BaNiCu2 in R-3m | SCAN | E_form: 0.00 eV/atom
sodium bromide in P42/mnm | DFT-r2SCAN | E_form: -1.79 eV/atom; vs experiment: NaBr (cubic, Fm-3m): formation enthalpy = -361 kJ/mol (298 K)
SnZrI6 in R-3 | DFT-PBEsol | E_form: -0.97 eV/atom
In2Ga3Sb2As3 in Imm2 | MACE-MPA-0 (machine-learned potential) | E_form: -0.21 eV/atom
CsRb3Br8 in Cm | PET-OMat-S+D3(BJ) (machine-learned potential) | E_form: -1.50 eV/atom
BaMg2SbBi in P3m1 | TM | E_form: -0.69 eV/atom
MgZrCuAg in F-43m | DFT-HSE06 (remark: doubtful: it includes the strain energy of another functional's geometry) | E_form: -0.12 eV/atom
TiCoNiAl in F-43m | PET-OMat-S (machine-learned potential) | E_form: -0.60 eV/atom
NbRuCu2 in P4/mmm | SCAN | E_form: 0.01 eV/atom
AgNCO in Cmcm | rVV10 | E_form: 0.28 eV/atom
yttrium indium oxide in Cm | DFT (LDA) (remark: doubtful: it includes the strain energy of another functional's geometry) | E_form: -2.90 eV/atom
Na2SrSnCl6 in R3 | r2SCAN+rVV10 | E_form: -2.06 eV/atom
La2Co2O3S2 in I4/mmm | DFT-r2SCAN (remark: not the ground state) | E_form: -2.24 eV/atom
Fr2LiTl3Cl6 in Amm2 | r2SCAN+rVV10 | E_form: -1.57 eV/atom
K5CuO2Te in P4/mmm | DFT-PBEsol | E_form: -1.10 eV/atom
In2CO in R-3m | DFT (LDA) | E_form: -0.13 eV/atom